At the PBEsol level, a (10-10) slab of Ni-Ag-Cu compound NiAgCu4 (space group P-3m1) (film 9.0 angstroms in thickness) shows a magnetization M of 0.00 μ_B/atom.
According to PBEsol, Si substituting for Al in TaW6Al (space group P4/mmm) (1 in 4) has a substitutional energy of -0.13 eV.
At the PBEsol level, KNa2YCl6 (space group R-3) shows a static relative permittivity of 6.2.
According to HSE06, a slab model of the (11-20) surface of Ba-Ag-Al compound BaAg2Al (≈11-Å-thick layer with the outermost Ag substituted by Au, indices in the ordered crystal's lattice basis) has a computed bandgap energy of 0.00 eV.